AlPSe3 in R3, no. 146, nanosheet, 2 layers / DFT (LDA) (remark: doubtful) / ionization energy: 4.59 eV
Ga6Te5Se, Hg-on-Ga substitution (HgGa) (site 2 of 6) in a sheet, 1 in 18 / DFT (r2SCAN) (remark: doubtful) / ionization energy: 5.22 eV
vacancy-ordered double perovskite Cs2SnBr6 in Fm-3m, (111) surface, 6.2 Å film / DFT (LDA) / ionization energy: 6.54 eV
Rb2SiF6 in Fm-3m, no. 225, (110)-oriented surface, 8.9 Å film / optB88-vdW / ionization energy: 8.13 eV
Sr2FeTaO6 in P21/c, no. 14, (010)-oriented surface, 11.2 Å film / hybrid DFT (HSE06) (remark: not the ground state) / ionization energy: 6.34 eV
Sr2Sc2O5 in C2/m, no. 12, (010)-oriented surface, 4.1 Å film / DFT (r2SCAN) / ionization energy: 4.45 eV
Na2HOBr in P21/m, no. 11, (010)-oriented surface, 5.6 Å film / DFT (LDA) / ionization energy: 5.15 eV
trirutile Cr2TeO6, (001)-oriented surface, 9.1 Å film / r2SCAN+rVV10 / ionization energy: 7.13 eV
Al3B2As5 in I-4m2, no. 119, (100)-oriented surface, 7.4 Å film / HISS / ionization energy: 5.47 eV
Zn3SSeTe in Imm2, no. 44, (100)-oriented surface, 8.1 Å film / HSEsol / ionization energy: 5.88 eV
MgAgP in F-43m, no. 216, (110)-oriented surface, 4.3 Å film / TASK / ionization energy: 3.90 eV
In2AlAs2Sb in I-4m2, no. 119, (100)-oriented surface, 4.3 Å film / hybrid DFT (HSE06) / ionization energy: 5.15 eV
Li2AgAsS4 in I-42m, no. 121, (100)-oriented surface, 5.5 Å film / DFT-PBEsol / ionization energy: 5.86 eV
KN3 in R-3m, no. 166, (11-20)-oriented surface, 10.3 Å film / DFT-PBEsol / ionization energy: 4.81 eV
MgPb6S7 in C2/m, no. 12, (001)-oriented surface, 9.1 Å film / hybrid DFT (HSE06) / ionization energy: 4.95 eV
InGaSSe, Pb-on-Ga substitution (PbGa) in a sheet, 1 in 9 / HSE03 (remark: doubtful) / ionization energy: 5.57 eV